Within HSE06, Sr3VO5 in P4/ncc is found to have a volume of 16.0 Å³ per atom.
Within r²SCAN, tetragonal Fe7CuAl14 in P4/mmm, No. 123 is found to have a bulk modulus of 127 GPa.
Within HSEsol, rhombohedral HgNi3SbO8 in R-3m, No. 166 is found to have a computed least direct gap of 1.66 eV, a density of 5.78 g/cm³ and an energy above competing phases of 98 meV/atom.
NiVTeS3 in P3m1 was studied in r2SCAN+rVV10 (remark: the magnetic order is undecided), where its net moment equals 0.00 μB per atom.
the (110) tetragonal Ba2AgScO4 surface in P4/mmm, No. 123 was studied in r²SCAN, where its ionization potential equals 4.91 eV.
Within r2SCAN+rVV10, tetragonal Si2O3NH in I-42d, No. 122 is found to have a net moment of 0.00 μB per atom.
monoclinic Zn2InCrS5 in Cm, No. 8 was studied in r2SCAN+rVV10, where its density equals 4.28 g/cm³, its energy above competing phases equals 49 meV/atom and its cohesive energy equals 3.71 eV/atom.
tetragonal V3Co2Pd2Cu in P4/mmm, No. 123 was studied in GGA-PBEsol, where its shear modulus equals 80 GPa and its Young's modulus equals 214 GPa.
cubic CsFeO2 in P213, No. 198 was studied in HSE06, where its energy of formation equals -1.74 eV per atom.
Within HSE06, Cs2S in Fm-3m is found to have a computed band gap of 2.86 eV.
PaNiSn in F-43m was studied in r²SCAN, where its shear modulus equals 57 GPa and its Young's modulus equals 148 GPa.
Within r²SCAN, the (0001) rhombohedral Li2Sc3AsS4 surface in R-3m, No. 166 is found to have a surface energy of 0.44 J/m².